Computed values

With PBEsol, we obtain for the band of the wag of NH2 bonded to Hf (mixed with the torsion of NH2 bonded to Hf; 3 modes per cell) at the reacting site after the step N-HfCl(NH2)2* + NH3 → N-Hf(NH2)3* + HCl (earlier: HfCl4 binds at N-H and loses Cl as HCl, then NH3 replaces the grafted group's Cl with NH2, releasing HCl (twice)) on β-Si3N4(0001) surface terminated with 6.0 NH2 and 6.0 NH per nm² (1.5 nm² cell) (remark: not checked against measurements; the product may have lower forms; less sure, as it couples to atoms that were held) an IR intensity per cell with the field normal to the surface of 24 km/mol. Calculations on surface-mediated loss of the CH3CH(CH3)O ligand, Ti(CH3CH(CH3)O)* → Ti* + CH3CH(CH3)O*, on Si/Ti-terminated Ti5Si3(0001) with harmonic transition-state theory on RPBE//rev-vdW-DF2 (remark: the program warned about an electronic state) yield a log10 kf(200 °C) in s⁻¹ of 3.9, a log10 kf(300 °C) in s⁻¹ of 5.4, a log10 kf(400 °C) in s⁻¹ of 6.4 and a log₁₀(k_−1/s⁻¹), reverse step, per site with θ = 1 for each reacting adsorbate, T = 300 °C of 4.3. With r2SCAN, we obtain for the antimony vacancy in the aluminum core of the 30° Shockley partial in Al1 Sb1 [F-43m] (Burgers vector 1/6⟨112⟩, line along ⟨110⟩, glide plane (111), core structure: glide set, with its core atoms paired along the line, one defect per 17.5 Å of line) (remark: this method missed its lab check in Si; includes the potential of a charged line, which depends on the cell) a defect–dislocation interaction energy at defect charge q = -1, with attraction counted as positive of 1.02 eV and a defect–dislocation interaction energy at defect charge q = +1, with attraction counted as positive of 1.11 eV. With binary-encounter-Bethe (BEB) theory on G0W0 levels//ωB97X-D3(BJ), we obtain for gaseous Y(OH)(OiPr)2 (name: hydroxodiisopropoxoyttrium) (remark: not checked against measurements) a ⟨σ_ion v⟩ for Maxwellian electrons at kT_e = 2 eV of 6.6e-16 m³/s, a ⟨σ_ion v⟩ for Maxwellian electrons at kT_e = 3 eV of 5.5e-15 m³/s, a ⟨σ_ion v⟩ for Maxwellian electrons at kT_e = 5 eV of 3.6e-14 m³/s and a ⟨σ_ion v⟩ for Maxwellian electrons at kT_e = 10 eV of 1.9e-13 m³/s. With LAK on r2SCAN geometries, we obtain for a Zn atom (bonded to 4 O; 3.26 Å from the defect) at an O vacancy (charge 0; the missing O was bonded to 2 In, 1 Ga and 1 Zn; nearest metals In at 2.3 Å, In at 2.4 Å, Zn at 2.5 Å, Ga at 3.0 Å and Zn at 3.2 Å) in amorphous In-Ga-Zn oxide (In:Ga:Zn = 2:1:3) (remark: such values missed their lab check; a learned potential made the glass; the sign means little, as η is near 1) a C_Q (e²qQ/h) of ⁶⁷Zn of -28.4 MHz. With RPBE//rev-vdW-DF2, we obtain for TaBr* → Ta* + Br* on Al3Ta(110), Al termination, C precoverage 9.3 nm⁻² (1.4 nm² cell) (remark: the layer has a lower arrangement that the search missed; the surface itself rearranges; the search may have missed a lower arrangement of the layer; may include a further rebuilding of the surface) an ETS(covered) − ETS(clean), both relative to the gas phase of -2.32 eV. With HSE06 on r2SCAN geometries, we obtain for a Ga atom (bonded to 4 O; to 5 O without the defect; 2.27 Å from the defect) at an O vacancy holding one H (charge +1; as H on metal; the missing O was bonded to 3 Ga; nearest metals Ga at 1.7 Å, Ga at 2.1 Å, Ga at 2.3 Å, Ga at 3.3 Å and Ga at 3.3 Å) in non-crystalline Ga2O3 (remark: such values missed their lab check; a learned potential made the glass) a ⁷¹Ga QCC (C_Q) of 32.7 MHz. With DD-PBE0 on HSE06 geometries, we obtain for the N-N pair (N_i–N_i) in wurtzite AlN [P63mc] (charge +1, spin 1/2, about C1 symmetry, nucleus: Al with 4 N at 1.85 to 1.88 Å, 2.91 Å from the atom with the most spin) an aluminum-27 nuclear quadrupole coupling eQV_zz/h of -4.27 MHz and a N↑ − N↓ in the atom's Voronoi cell of 0.009 electrons. Calculations on the gas-phase dissociation CoCl2(OMe2) → CoCl2 + Me2O with CCSD(T)//ωB97X-D3(BJ) (remark: not checked against measurements) yield an energy required to break the bond at T = 0 K of 0.99 eV. Calculations on the La-Y pair (LaHf–YZr) in Hf1 O4 Zr1 [Pc] (polar orthorhombic phase, Hf and Zr in alternate (001) planes, charge -1, spin 1/2, about C1 symmetry, nucleus: O with 1 Hf at 2.02 Å, 1 Zr at 2.15 Å, 1 O at 2.28 Å and 1 La at 2.53 Å, 2.28 Å from the atom with the most spin) with HSE06 (remark: this charge is never the stable one; the defect's images may have set the spin's place) yield an isotropic ¹⁷O hyperfine constant A_iso of -47.9 MHz, a ¹⁷O dipolar hyperfine coupling T (A∥ = a_iso + 2T) of -65.2 MHz, a ¹⁷O quadrupolar coupling constant CQ of -6.61 MHz, an EFG asymmetry parameter η of 0.50, a N↑ − N↓ in the atom's Voronoi cell of 0.405 electrons and a net s-electron spin within the atom's projector augmented-wave sphere of 0.009 electrons. Calculations on niobium impurity atoms dissolved in Mo1 N1 [Pnma] (rich limits set by the pure elements or spontaneous vacancies, ignoring other compounds) with r2SCAN (remark: not checked against measurements; the perfect host can distort, which makes this less sure; this route is in doubt) yield an equilibrium activation energy for diffusion by the interstitial mechanism, relative to its most stable site (Mo-rich limit) of 10.72 eV and an equilibrium activation energy for diffusion by the interstitial mechanism, relative to its most stable site (N-rich limit) of 11.75 eV. Calculations on interstitial O in non-crystalline Ga-Zn oxide of metal ratio Ga:Zn = 1:2 with DD-PBE0 (remark: a learned potential made the glass; not checked against measurements; it may sooner change its charge at most sites; a lower hop is often missed) yield a standard deviation over sites of the lowest single-hop barrier (charge 0, the O-O bond passes to another pair of O) of 0.36 eV. Calculations on a normal Si–Si bond plus one extra N atom near the interface of SiO2 with Si0.75Ge0.25(001) pseudomorphically strained to Si (1.6 Å into the Si0.75Ge0.25 from interface 1) with TASK (remark: one site in one model; shallow levels aren't counted; the defect moves or rebonds away from this site; its rebonding leaves an atom further out short of a bond) yield a stable charge state q at EF = EV (Si0.75Ge0.25) of 1 e and an equilibrium charge state with EF at the conduction band edge of Si0.75Ge0.25 of -1 e. With r2SCAN, we obtain for an In atom (bonded to 5 O; to 6 O without the defect; 2.57 Å from the defect) at interstitial H (charge -1; as a hydroxyl; nearest metals In at 2.6 Å, In at 2.7 Å, In at 2.7 Å, In at 3.0 Å and In at 3.1 Å) in amorphous In-Ga-Zn-O (In:Ga:Zn = 4:1:1) (remark: not checked against measurements; a learned potential made the glass; it may ionize in a larger cell; metals trap two of the electrons, and in HSE06 such forms are almost never as stable as charge +1; without the cell's charged background, about 0.2 eV higher per unit of positive charge; with the core hole its sign may differ) an In 1s binding energy shift in the initial-state approximation, relative to the In mean in the pristine film of -0.44 eV and an initial-state contribution to the In 1s binding energy shift, referenced to the same atom with no defect present of -0.18 eV. With B2GP-PLYP-D3(BJ)//ωB97X-D3(BJ), we obtain for the gas-phase ion-pair formation e⁻ + WCl5(OtBu) → WCl4(OtBu)⁺ + Cl⁻ + e⁻ (remark: not checked against measurements) a thermochemical threshold at 0 K of 6.58 eV. Calculations on Pd substituting for Ta (PdTa) in ferroelectric LiTaO3 with HSE06 (remark: a charge may not be stable) yield a photoluminescence linewidth at 300 K for recombination of a valence-band hole with the defect in charge state -2 of 0.74 eV.